{"compound": "cyclo[CH2CH2CH2CH2CH2CH2] adsorbed on Si-terminated C49-TiSi2(021) (axes a < c < b)", "method": "rev-vdW-DF2", "carbon–carbon bond length in the adsorbate [Å]": 1.53}